{"formula": "chalcopyrite ZnSnP2", "sg": "I-42d", "case": "Lu substituting for Sn, 1 in 10", "xc": "DFT (r2SCAN)", "substitution energy [eV]": -0.85}